P on Cd's site in wurtzite CdS (P63mc) was studied in r2SCAN+rVV10 with HSE06 band edges (remark: an unsure finite-size correction; such peaks were too low in GaN), where its vertical emission energy for radiative electron capture by the +3 state equals 0.61 eV. Within ωB97M-V//r2SCAN+rVV10, the reaction N-H* + Hf(NMe2)4 → N-Hf(NMe2)3* + HNMe2 (first ligand exchange) on GaN(101̄0) with adsorbed NH₂ (one per top Ga) and H (one per top N) (A = 0.99 nm² per surface cell) (remark: r2SCAN+rVV10 missed its lab check on barriers) is found to have an activation barrier relative to the adsorbed state of 0.68 eV, a transition-state energy relative to the separated reactants of -0.61 eV, a reverse barrier from the adsorbed products of 0.71 eV and an overall energy barrier including desorption (largest rise from any state to a later one) of 0.68 eV. charge-compensated Al/Ga co-doped polar orthorhombic ZrO₂ (Pca2_1) with Al on 6.25% and Ga on 6.25% of cation sites and vacancies on 3.12% of O sites (cell and ions relaxed to zero stress, single Zr₂₈Al₂Ga₂O₆₂ SQS cell, single-domain state, 1 along the long axis, 3 along P measured from the fluorite phase) was studied in DFT (LDA) (remark: not checked against measurements; the polar phase is strongly distorted), where its piezoelectric coefficient e33 equals -1.62 C m⁻², its piezoelectric coefficient e31 equals 0.95 C m⁻², its piezoelectric coefficient e32 equals -1.23 C m⁻², its piezoelectric coefficient e15 equals 0.01 C m⁻² and its piezoelectric coefficient e24 equals 1.06 C m⁻². Within HSE06 + transition-state theory with a kT/h prefactor, oxygen vacancy (V_O) close to the interface between amorphous HfO₂ and amorphous In₃GaZn₂O₈ (1.2 Å into the amorphous In3GaZn2O8 from interface 1, total charge 0, reaction: the O vacancy + H2 → 2 H on its cations) (remark: one path at one site in one model; not checked against measurements) is found to have a log10(k_f/s⁻¹) with zero-point energy correction at 125 °C of -0.2, a log10(k_f/s⁻¹) with zero-point energy correction at 400 °C of 5.4, a log10 of the ZPE-corrected reverse rate constant in s⁻¹ at 125 °C of -6.5 and a log10 of the ZPE-corrected reverse rate constant in s⁻¹ at 400 °C of 1.7.